Calculated properties

| Crystal | Space group | System | Method | E_vac − EF [eV] |
|---|---|---|---|---|
| BiScS₂(1 0 0) slab | P2₁/m, No. 11 | - | r2SCAN | 4.47 |
| La₃Ni₂Ga₂(1 0 0) slab | Pbcm, No. 57 | spin polarization neglected | r2SCAN | 2.79 |